Computed values

compound & case & functional & remark & result \\
\hline
TiN(111) capped by 1 ML O in the next-layer N positions, with one in three O bearing H & reaction Mo(PhEt)2 → MoC8H10(H)* + C8H10* (addition of the surface's O-H to its PhEt ligand and its Mo, with what it took from the surface in brackets, in which further bonds part too; Mo(PhEt)2 = bis(ethylbenzene)molybdenum), 1.62 nm² cell & RPBE//r2SCAN+rVV10 & r2SCAN+rVV10 missed its lab check on barriers & transition-state energy relative to the adsorbed state 2.40 eV; transition-state energy relative to the separated reactants 2.71 eV \\
bare (111) face of copper & (cyclopentadienyl)tris(dimethylamido)hafnium adsorbed on a full inhibitor layer of (dimethylamino)dimethyl(octyl)silane (bound by SiMe2(nOct)(NMe2) → SiC12H28N* + ½ H2; 1.3 per nm²), less one molecule per cell,, 1.48 nm² cell & rev-vdW-DF2//r2SCAN+rVV10 & not checked against measurements & energy change on adsorption of the intact molecule (negative if bound) -1.18 eV \\
amorphous HfO2 with 6.7 OH/nm² & reaction [C4H9S]* + LaCp3 → C5H5* + [C4H9S]La(C5H5)2 (LaCp3 = tris(cyclopentadienyl)lanthanum) at a full inhibitor layer of butanethiol (bound by BuSH + OH* → C4H9S* + H2O; 3.3 per nm²), less one molecule per cell,, 1.19 nm² cell, gas at 10 Pa & transition-state theory on ωB97M-V//r2SCAN+rVV10 & not checked against measurements; no saddle was found; one patch of a glass that a learned potential made; the products lie above the transition state; with estimated vibrations & log10(net TOF / s⁻¹) at 150 °C, without competing reactions -24.7; log10(net TOF / s⁻¹) at 250 °C, without competing reactions -16.0; log10(net TOF / s⁻¹) at 350 °C, without competing reactions -11.8 \\
bare Ru(0001) & reaction C4H11O3Si* + H2 → Si(nBu)(OH)3 + H* at a full inhibitor layer of butyltrihydroxysilane (bound by Si(nBu)(OH)3 → SiC4H11O3* + ½ H2; 5.1 per nm²), 1.57 nm² cell, gas at 10 Pa & transition-state theory on rev-vdW-DF2//r2SCAN+rVV10 & r2SCAN+rVV10 missed its lab check on layers' densities and losses & activation energy of the reaction from the adsorbed state, from the local Arrhenius slope at 250 °C 0.61 eV; log10 of the first-order rate constant for reaction of the adsorbed species, in s⁻¹, at 250 °C 7.0; log10 of the probability of reaction per gas-surface collision at 250 °C -8.2 \\
bare (110) face of tungsten & MoOF4 adsorbed on a full inhibitor layer of butanethiol (bound by BuSH → C4H9S* + ½ H2; 6.1 per nm²), 1.48 nm² cell, gas at 10 Pa & transition-state theory on rev-vdW-DF2//r2SCAN+rVV10 & not checked against measurements; the adsorbed precursor is ionized, so this holds only at about one per cell; with estimated vibrations & log10(equilibrium coverage) of the molecularly adsorbed species at 400 °C, as a fraction of sites and with reactions neglected -5.0 \\
bare (0001) face of cobalt & H2O adsorbed on a full inhibitor layer of 3-hexyne (bound by hexyne → C6H9* + ½ H2; 3.4 per nm²), 1.47 nm² cell & RPBE//r2SCAN+rVV10 & r2SCAN+rVV10 missed its lab check on layers' densities and losses & energy change on adsorption of the intact molecule (negative if bound) 0.08 eV \\
methyl-terminated amorphous SiO2 with residual OH (2.8 Si-CH3 and 1.4 OH per nm²), a model of SiOCH & reaction O-H* + Cu(hfac)2 → O-Cu(hfac)* + Hhfac (Cu(hfac)2 = bis(hexafluoroacetylacetonato)copper), 2.90 nm² cell, gas at 10 Pa & transition-state theory on r2SCAN+rVV10 & this method missed its lab check on sticking probabilities; one patch of a glass that a learned potential made; the slab may have a lower form & activation energy of the reaction from the adsorbed state, from the local Arrhenius slope at 250 °C 1.29 eV; log10 of the frequency factor for reaction of the adsorbed molecule in s⁻¹ at 250 °C 12.7; log10 of the first-order rate constant for reaction of the adsorbed species, in s⁻¹, at 250 °C 0.3; log10 of the probability of reaction per gas-surface collision at 250 °C -7.3 \\